DFT results

* LuScSe4 (space group P4mm), 1/1 superlattice: DFT-PBEsol volume 20 Å³ per atom